Calculated properties

According to SevenNet-l3i5 (machine-learned potential), RbYIn2I6 in R3, rhombohedral (remark: doubtful: it relaxed to a cell whose proportions differ from the given one's by over 8%) has a lowest q = 0 optical phonon frequency ν_opt (minus sign if imaginary) of 18.31 1/cm.
According to PET-OMat-S (machine-learned potential), La2Pd4As3Sb in P-4m2 has a lowest q = 0 optical phonon frequency ν_opt (minus sign if imaginary) of 26.78 1/cm.
At the MACE-MPA-0 (machine-learned potential) level, HfSiGe2O8 in C2/m, monoclinic shows a lowest q = 0 optical phonon frequency ν_opt (minus sign if imaginary) of 96.95 1/cm.
At the DFT-PBEsol level, GaSeF in P63mc, hexagonal shows a lowest q = 0 optical phonon frequency ν_opt (minus sign if imaginary) of -48.15 1/cm.
According to DFT-r2SCAN, Hg2Mg3S4Se in I-4m2, tetragonal has a lowest q = 0 optical phonon frequency ν_opt (minus sign if imaginary) of 25.09 1/cm.
According to HISS+SOC, CdTaNO2 in P4mm has a lowest q = 0 optical phonon frequency ν_opt (minus sign if imaginary) of -82.04 1/cm.
At the PET-OMAD-S (machine-learned potential) level, SrSn2Se3 in Immm, orthorhombic shows a lowest q = 0 optical phonon frequency ν_opt (minus sign if imaginary) of -28.20 1/cm.
According to PET-OMat-S (machine-learned potential), In13C2 in R-3m, rhombohedral has a lowest q = 0 optical phonon frequency ν_opt (minus sign if imaginary) of 21.94 1/cm.
According to DFT-r2SCAN, Hf6N6TeS2 in P-31m, trigonal has a lowest q = 0 optical phonon frequency ν_opt (minus sign if imaginary) of 30.67 1/cm.
According to DFT (LDA), SrSiF in R-3m, rhombohedral has a lowest q = 0 optical phonon frequency ν_opt (minus sign if imaginary) of 96.76 1/cm.
At the DFT-r2SCAN level, GeSiO3 in P2/c, monoclinic (on the lattice of SnSiO3) shows a lowest q = 0 optical phonon frequency ν_opt (minus sign if imaginary) of 41.77 1/cm.
At the MACE-MPA-0 (machine-learned potential) level, In3AlO6 in Cmc21 shows a lowest q = 0 optical phonon frequency ν_opt (minus sign if imaginary) of 58.04 1/cm.